| compound | space group | case | theory | volume [Å³ per atom] |
|---|---|---|---|---|
| GaMo | Cmcm | - | HSE12 | 14.9 |
| Heusler NbNi2Ga | Fm-3m | - | DFT-LDA | 12.5 |
| ZnCuIrSr | R3m | [11̄00] axis strained uniaxially by -0.5% | hybrid DFT (HSE06) | 21.4 |
| AuTi₂B₂ | Cmmm | - | PET-OMAD-S (machine-learned potential) | 11.5 |